monoclinic Pd7Mn3 (space group #12), (310) surface plane by r2SCAN => surface energy γ 1.7 J/m²